DFT results

When BaAcGaS4 (P21/m) is calculated with r²SCAN+rVV10, the theoretical smallest direct band-gap energy E$_{g}$,dir is 2.38 eV and the theoretical electronic band gap E$_{g}$ with SOC included is 2.17 eV.
When CsBaCuBr$_{4}$ (P2$_{1}$/m) is calculated with HSE06, the theoretical smallest direct band-gap energy E$_{g}$,dir is 4.11 eV and the theoretical electronic band gap E$_{g}$ with SOC included is 4.09 eV.
We ran HSE06 on Rb4IrO4 (C2/m) and found that its theoretical smallest direct band-gap energy E$_{g}$,dir is 2.42 eV.
We ran r²SCAN+rVV10 on Cs2La2HfSe6 (C2/m) and found that its theoretical smallest direct band-gap energy E$_{g}$,dir is 2.34 eV and its theoretical electronic band gap E$_{g}$ with SOC included is 2.08 eV.
When Yb4Ge3O9F6 (Cmcm) is calculated with HSE06, the theoretical smallest direct band-gap energy E$_{g}$,dir is 4.60 eV.
We ran GW (G0W0 from r²SCAN) on CoNbO$_{4}$ (C2/m) and found that its theoretical smallest direct band-gap energy E$_{g}$,dir is 1.84 eV, its quasiparticle weight at the valence band maximum is 0.66, its quasi-particle pole strength at the conduction band bottom is 0.67, its theoretical electronic band gap E$_{g}$ with SOC included is 1.84 eV and its theoretical minimum direct band gap with spin-orbit coupling is 1.84 eV.
When LiCu$_{2}$PdCl$_{6}$ (P1) is calculated with HSE06, the theoretical smallest direct band-gap energy E$_{g}$,dir is 0.75 eV.
We ran HSE06 on Y$_{4}$N$_{2}$Te$_{3}$ (C2/m) and found that its theoretical smallest direct band-gap energy E$_{g}$,dir is 1.12 eV, its theoretical electronic band gap E$_{g}$ with SOC included is 1.07 eV and its theoretical minimum direct band gap with spin-orbit coupling is 1.08 eV.
We ran HSE06 on AgScTe$_{2}$O$_{8}$ (Cmmm) and found that its theoretical smallest direct band-gap energy E$_{g}$,dir is 0.88 eV, its theoretical electronic band gap E$_{g}$ with SOC included is 0.88 eV and its theoretical minimum direct band gap with spin-orbit coupling is 0.88 eV.
We ran HSE06 on GaSbS$_{3}$ (P2$_{1}$/c) and found that its theoretical smallest direct band-gap energy E$_{g}$,dir is 2.73 eV, its theoretical electronic band gap E$_{g}$ with SOC included is 2.66 eV and its theoretical minimum direct band gap with spin-orbit coupling is 2.71 eV.
When KCu$_{7}$S$_{4}$ (P1) is calculated with HSE06, the theoretical smallest direct band-gap energy E$_{g}$,dir is 1.46 eV and the theoretical electronic band gap E$_{g}$ with SOC included is 1.45 eV.
When cubic CeMn3Cr4O12 (No. 204) is calculated with HSE06, the theoretical smallest direct band-gap energy E$_{g}$,dir is 2.98 eV.
When BaAu2SiSe3S (P1) is calculated with r²SCAN+rVV10, the theoretical smallest direct band-gap energy E$_{g}$,dir is 1.29 eV and the theoretical electronic band gap E$_{g}$ with SOC included is 0.93 eV.
When NaIn3Cr2Cl9 (C2/m) is calculated with HSE06, the theoretical smallest direct band-gap energy E$_{g}$,dir is 0.52 eV.
When Mg$_{2}$Mn$_{3}$VS$_{8}$ (C2/m) is calculated with HSE06, the theoretical smallest direct band-gap energy E$_{g}$,dir is 0.96 eV.
When LaBiO$_{2}$Br$_{2}$ (P4mm) is calculated with r²SCAN+rVV10, the theoretical smallest direct band-gap energy E$_{g}$,dir is 2.83 eV and the theoretical electronic band gap E$_{g}$ with SOC included is 2.10 eV.
We ran HSE06 on PbInPuCl$_{6}$ (P$\bar{3}$1c) and found that its theoretical smallest direct band-gap energy E$_{g}$,dir is 3.11 eV.
When C$_{8}$H$_{8}$N$_{2}$S$_{2}$ (P2$_{1}$/c) is calculated with r²SCAN+rVV10, the theoretical smallest direct band-gap energy E$_{g}$,dir is 2.37 eV.
We ran HSE06 on PdSiSeS$_{2}$ (C2/m) and found that its theoretical smallest direct band-gap energy E$_{g}$,dir is 2.42 eV and its theoretical electronic band gap E$_{g}$ with SOC included is 2.20 eV.
We ran HSE06 on gamma-CuBr (F$\bar{4}$3m) and found that its theoretical smallest direct band-gap energy E$_{g}$,dir is 2.20 eV and its theoretical electronic band gap E$_{g}$ with SOC included is 2.18 eV. Experiment gives it a band gap of 2.91 eV (zinc blende, 300 K) and a band gap of 3.0 eV (approximate).
We ran HSE06 on CaAlF5 (P212121) and found that its theoretical smallest direct band-gap energy E$_{g}$,dir is 9.85 eV and its theoretical electronic band gap E$_{g}$ with SOC included is 9.85 eV.
We ran HSE06 on C13H13NO2S (P21) and found that its theoretical smallest direct band-gap energy E$_{g}$,dir is 3.29 eV and its theoretical electronic band gap E$_{g}$ with SOC included is 3.29 eV.
We ran HSE06 on Fr$_{2}$PbF$_{4}$ (I4/mmm) and found that its theoretical smallest direct band-gap energy E$_{g}$,dir is 4.55 eV, its theoretical electronic band gap E$_{g}$ with SOC included is 3.78 eV and its theoretical minimum direct band gap with spin-orbit coupling is 3.78 eV.
When Cr(OH)F (P2$_{1}$2$_{1}$2$_{1}$) is calculated with HSE06, the theoretical smallest direct band-gap energy E$_{g}$,dir is 3.83 eV.
When AgTe$_{2}$F$_{11}$ (Ima2) is calculated with HSE06, the theoretical smallest direct band-gap energy E$_{g}$,dir is 2.75 eV, the theoretical electronic band gap E$_{g}$ with SOC included is 2.72 eV and the theoretical minimum direct band gap with spin-orbit coupling is 2.73 eV.
We ran HSE06 on BiBO$_{3}$ (P2/c) and found that its theoretical smallest direct band-gap energy E$_{g}$,dir is 4.02 eV, its theoretical electronic band gap E$_{g}$ with SOC included is 3.22 eV and its theoretical minimum direct band gap with spin-orbit coupling is 3.35 eV.
When Li$_{3}$PaSn$_{2}$Te$_{6}$ (C2/m) is calculated with HSE06, the theoretical smallest direct band-gap energy E$_{g}$,dir is 1.22 eV, the theoretical electronic band gap E$_{g}$ with SOC included is 0.97 eV and the theoretical minimum direct band gap with spin-orbit coupling is 1.07 eV.
When K2PbThS4 (P2/m) is calculated with r²SCAN+rVV10, the theoretical smallest direct band-gap energy E$_{g}$,dir is 2.41 eV and the theoretical electronic band gap E$_{g}$ with SOC included is 2.09 eV.
When Rb$_{2}$FeSnBr$_{6}$ (Immm) is calculated with HSE06, the theoretical smallest direct band-gap energy E$_{g}$,dir is 2.72 eV and the theoretical electronic band gap E$_{g}$ with SOC included is 2.57 eV.
We ran HSE06 on Cs$_{5}$SiP$_{3}$ (Pnma) and found that its theoretical smallest direct band-gap energy E$_{g}$,dir is 1.76 eV and its theoretical electronic band gap E$_{g}$ with SOC included is 1.51 eV.
We ran HSE06 on Si$_{2}$Te$_{3}$S (Cm) and found that its theoretical smallest direct band-gap energy E$_{g}$,dir is 1.48 eV, its theoretical electronic band gap E$_{g}$ with SOC included is 1.38 eV and its theoretical minimum direct band gap with spin-orbit coupling is 1.50 eV.
We ran r2SCAN on TmAlCO (P6$_{3}$mc) (remark: 4f levels left out) and found that its theoretical smallest direct band-gap energy E$_{g}$,dir is 2.69 eV.